DFT results

a mean-field microkinetic model on optB88-vdW//rev-vdW-DF2 (worse than guessing on published processes) predicts that thermal ALD of CoSi2 on Si-terminated CoSi2(111) from CoCp(CO)2, then Si3H8 (doses: 10 Pa for 2 s then 100 Pa for 10 s, with 5 s purges) (remark: this model missed its lab check; growth from the precursor alone may be false; the model has no sink for the precursor's carbon, so any that stays limits growth; no growth of CoSi2, with solid C favoured; that may be false, as this functional puts deposition too far uphill) has a net Co growth per cycle (300 °C) of 0.00 atoms/nm², a net Si growth per cycle (300 °C) of 0.00 atoms/nm², a net Co growth per cycle (400 °C) of 0.047 atoms/nm² and a net Si growth per cycle (400 °C) of 0.094 atoms/nm². ωB97M-V//ωB97X-D3(BJ) gives the gas-phase dissociative electron attachment e⁻ + Ru(CO)4(thf) → Ru(CO)3(thf)⁻ + CO (thf: tetrahydrofuran) (remark: not checked against measurements) a thermochemical threshold energy at 0 K of 0.40 eV. HSE06 hybrid DFT gives the Mg–N complex (Mg$_\text{Si}$–N$_\text{O}$) in α-quartz silicon dioxide (charge 0, spin 1/2, about C1 symmetry, nucleus: Mg with 3 O at 1.84 to 2.30 Å and 1 N at 2.10 Å, part of the defect, 2.1 Å from the atom with the most spin) (remark: the isotropic part lacks core polarization) a principal ²⁵Mg hyperfine value (smallest in size) of 1.88 MHz, a principal ²⁵Mg hyperfine value (middle in size) of 2.86 MHz and a principal ²⁵Mg hyperfine value (largest in size) of 2.95 MHz. HSE06 on r²SCAN geometries predicts that an In atom (bonded to 5 O; 2.60 Å from the defect) at an O vacancy holding two H (charge 0; as two H on metals; the missing O was bonded to 2 Ga and 2 Zn; nearest metals Ga at 1.8 Å, Zn at 2.1 Å, Ga at 2.7 Å, Zn at 2.7 Å and Zn at 3.6 Å) in low-density a-InGaZnO$_4$ model with ρ = 5.24 g·cm⁻³ (remark: such values missed their lab check, which had only other elements; a learned potential made the glass; includes a lasting rearrangement of the glass; the sign means little, as η is near 1) has a quadrupole coupling C_Q of ¹¹⁵In of 249 MHz. r2SCAN meta-GGA predicts that an In atom (bonded to 6 O; 3.58 Å from the defect) at an O vacancy (charge +2; the missing O was bonded to 4 In; nearest metals In at 2.2 Å, In at 2.5 Å, In at 2.9 Å, In at 3.0 Å and In at 3.6 Å) in In$_2$O$_3$ with an amorphous structure (remark: such values missed their lab check, which had only other elements; a learned potential made the glass) has a quadrupole coupling C_Q of ¹¹⁵In of -156 MHz and a field-gradient asymmetry η of 0.46. PBEsol (partly with r²SCAN force constants) + T-matrix and Boltzmann transport predicts that B-site Ta (Ta$_\text{B}$) in c-boron nitride (charge q = 0, 2S = 2, n$_{def}$ = 1×10²⁰ cm⁻³, T = 300 K, BTE-RTA) (remark: the same calculation in r2SCAN missed its lab check; leaves out scattering by the defect's spin or reorientation; rough, as a distortion around the defect is nearly unstable; the force constants are rough) has a phonon frequency (below which 50% of the heat is carried) of 10 THz and a phonon mean free path (below which 50% of the heat is carried) of 110 nm. rev-vdW-DF2//PBE0-D3(BJ) gives the gas-phase reaction Al(MeCp)(CH3)2 → AlH(CH3)2 + cyclo[C(CH2)CHCHCHCH] (remark: the same calculation in ωB97M-V missed its lab check on main-group barriers; the saddle lies below the separated products; a bond opens before this saddle, over an unknown barrier) an activation enthalpy at 298 K (one step) of 151.5 kJ/mol. r²SCAN ΔSCF on r²SCAN+rVV10 geometries gives a Cl atom (in Cl3Si; bonded to Si; one of 2 alike) of reacted Si2Cl6 (split into Cl2Si (on Ir and O), Cl3OSi (with O from the slab, on Ir) and Cl (on Ir)) on Ir(111), with a quarter layer of O in fcc hollows (2×2) (coverage 0.98 per nm²) (remark: its lab check passed, but had no case like this; other products may be lower; a charge-transfer final state, so the main line may lie higher) a core-level Cl 2p3/2 binding energy (from the Fermi level, calibrated to one measured line) of 200.02 eV.